First-principles data

According to PBEsol on HSE06 geometries, a nearest-neighbor B(C)–Al(Si) pair in 3C-SiC (F-43m, No. 216) (3C polytype, charge -1, spin 1/2, about C3v symmetry, nucleus: Si with 3 C at 1.89 to 1.91 Å and 1 B at 1.91 Å, 1.91 Å from the atom with the most spin, mean of 3 alike) (remark: the isotropic part lacks core polarization) has an isotropic part of the ²⁹Si hyperfine tensor of 13.8 MHz and an axial spin-dipolar term b of the ²⁹Si A-tensor (A∥ = a_iso + 2b) of -1.43 MHz.
According to r²SCAN on HSE06 geometries, a Cl(i) center in Si (charge 0, spin 1/2, about C2 symmetry, nucleus: Si with 1 Cl at 2.17 Å and 3 Si at 2.31 to 2.37 Å, with the most spin, mean of 2 alike) (remark: the cell is far too small for this state; sensitive to the k-mesh; the isotropic part lacks core polarization) has an isotropic part of the ²⁹Si hyperfine tensor of -79.3 MHz and an axial spin-dipolar term b of the ²⁹Si A-tensor (A∥ = a_iso + 2b) of -7.55 MHz.